C19H21NO3 (P1) was studied in r2SCAN+rVV10, where its Bader partial charge averaged over C sites equals 0.18 e, its Bader partial charge averaged over H sites equals 0.07 e, its Bader partial charge averaged over O sites equals -1.20 e and its Bader partial charge averaged over N sites equals -1.32 e. Within HSE, monoclinic NiGdCsS3 (P21/m) is found to have a calculated smallest direct gap of 1.19 eV. monoclinic Zn2TeS (Cm) was studied in r²SCAN, where its bulk modulus equals 61 GPa. Within r²SCAN, tetragonal tantalum monophosphide (I41md) is found to have an opaque-surface solar absorptance α_sol of 50 %, a visible light transmission (VLT) through a 10 nm film of 24 %, a width of the hyperbolic region of 0.00 eV and an interband ε2 averaged over 800–2500 nm of 28.